First-principles data

crystal	symmetry	theory	result
Ba2PtSb2	C2/m	r²SCAN+rVV10	single-crystal elastic constant C46 1.6 GPa
Ni2Si3W	Pmc21	r2SCAN	single-crystal elastic constant C44 114 GPa; single-crystal elastic constant C55 156 GPa; single-crystal elastic constant C66 147 GPa
AlCCr2	R-3m	r2SCAN	single-crystal elastic constant C11 279 GPa; single-crystal elastic constant C12 101 GPa; single-crystal elastic constant C13 61.5 GPa; single-crystal elastic constant C33 308 GPa; single-crystal elastic constant C44 96.4 GPa; single-crystal elastic constant C14 21.7 GPa
C15H16AgN3O3S	P-1	r²SCAN+rVV10	single-crystal elastic constant C45 0.3 GPa; single-crystal elastic constant C46 1.0 GPa; single-crystal elastic constant C56 -0.8 GPa
FeGeMo	F-43m	r2SCAN	single-crystal elastic constant C11 368 GPa; single-crystal elastic constant C12 145 GPa; single-crystal elastic constant C44 103 GPa
HfPdZn	Cmcm	r2SCAN	single-crystal elastic constant C11 224 GPa; single-crystal elastic constant C12 126 GPa; single-crystal elastic constant C13 98.6 GPa; single-crystal elastic constant C22 192 GPa; single-crystal elastic constant C23 132 GPa; single-crystal elastic constant C33 238 GPa
double perovskite Ca2FeO6Ta	-	r²SCAN+U	single-crystal elastic constant C44 111 GPa; single-crystal elastic constant C55 95.2 GPa; single-crystal elastic constant C66 89.1 GPa; single-crystal elastic constant C15 3.6 GPa; single-crystal elastic constant C25 0.5 GPa; single-crystal elastic constant C35 0.9 GPa
P6Sc5Y	C2/m	r2SCAN	single-crystal elastic constant C11 185 GPa; single-crystal elastic constant C12 50.7 GPa; single-crystal elastic constant C13 62.2 GPa; single-crystal elastic constant C22 186 GPa; single-crystal elastic constant C23 62.7 GPa; single-crystal elastic constant C33 174 GPa